We ran GGA-PBEsol on As incorporated on the Zn sublattice in stannite-type Cu₂ZnGeTe₄ (1 in 4) and found that its substitution energy is 1.77 eV.
When Sb incorporated on the Ge sublattice in Hf₂Ge (space group I4/mcm) (1 in 8) is calculated with r²SCAN+SOC (remark: doubtful: it includes the strain energy of another functional's geometry), the substitution energy is 0.83 eV.
We ran optPBE-vdW on Ir incorporated on the Ru sublattice in RuNi₃Al₄ (space group Cmmm) (1 in 4) and found that its substitution energy is -0.40 eV.
We ran rMS-RPBEl on Rh incorporated on the Co sublattice in PdCoO₂ delafossite (1 in 7) (remark: doubtful: it includes the strain energy of another functional's geometry) and found that its substitution energy is 1.60 eV.
We ran HSE on Te incorporated on the P sublattice in CaIrNiP₂ (space group I4̄m2) (1 in 10) and found that its substitution energy is 0.79 eV.
We ran r²SCAN+SOC on Sn incorporated on the Ir sublattice in Hf₂ZrIrN (space group Cmcm) (1 in 6) and found that its substitution energy is 1.92 eV.
When Be incorporated on the Pt sublattice in fluorite-type PtSn₂ (space group Fm3̄m) (1 in 8) is calculated with HSE, the substitution energy is 2.65 eV.
When Ga incorporated on the Sn sublattice in a sheet of InSnTe (1 in 8) is calculated with r²SCAN, the substitution energy is 0.19 eV.